Calculated properties

According to r2SCAN+U, ZrCr2SbO8 (Cmmm, orthorhombic) (remark: has imaginary modes; may be too low, without LO-TO splitting) has an ω_max of 792 cm-1.
At the r²SCAN level, SrB5O7F3 (Cmc2_1, orthorhombic) shows a refractive index for light polarized along the a axis of 1.560, a refractive index for light polarized along the b axis of 1.462 and a nc of 1.540.
At the r2SCAN+U+rVV10 level, MnTiF6·6H2O (R-3) shows a F_vib(50 K) of 175 meV/atom, a F_vib(100 K) of 173 meV/atom, a F_vib(200 K) of 164 meV/atom, a F_vib(298 K) of 149 meV/atom, a F_vib(600 K) of 74 meV/atom and a F_vib(1000 K) of -69 meV/atom.
According to r2SCAN+rVV10, churchite-(Y) (YPO4·2H2O) has an Y phonon band center of 189 cm-1, a H phonon band center of 1665 cm-1, a P phonon band center of 649 cm-1 and an O phonon band center of 472 cm-1.
At the r²SCAN level, Ti2PbO5 (Pmmn, orthorhombic) (at a temperature of 300 K) shows a median velocity of phonons carrying heat along the worst-conducting direction of 1.4 km/s and a median lifetime of phonons carrying heat along the worst-conducting direction of 2.1 ps.
At the r2SCAN with spin–orbit coupling level, electrons in the conduction band of Rb3B12H12Br (R-3m, rhombohedral) shows a (PF/τ)_max (600 K, abs(S) ≥ 100 μV/K) of 7.5 ×10¹⁰ W/(m K² s) and a (PF/τ)_max (900 K, abs(S) ≥ 100 μV/K) of 15 ×10¹⁰ W/(m K² s).
According to HSE06 with spin–orbit coupling, electrons in the conduction band of NaKSO4 (P-3m1, trigonal) has a Seebeck coefficient S at T = 600 K and doping concentration 1e+18 cm⁻³ of -503 uV/K, a Seebeck coefficient S at T = 600 K and doping concentration 1e+19 cm⁻³ of -307 uV/K and a Seebeck coefficient S at T = 600 K and doping concentration 1e+20 cm⁻³ of -131 uV/K.
At the HSE06 with spin–orbit coupling level, holes in MgSn(BO3)2 (R-3) shows a Seebeck coefficient S at T = 600 K and doping concentration 1e+18 cm⁻³ of 875 uV/K, a Seebeck coefficient S at T = 600 K and doping concentration 1e+19 cm⁻³ of 677 uV/K, a Seebeck coefficient S at T = 600 K and doping concentration 1e+20 cm⁻³ of 478 uV/K and a Seebeck coefficient S at T = 600 K and doping concentration 1e+21 cm⁻³ of 280 uV/K.